First-principles data

LDA predicts that the Fe3As(10-10) surface [P63/mmc, hexagonal] (thickness t = 13.0 Å) has a calculated bandgap energy of 0.0 eV.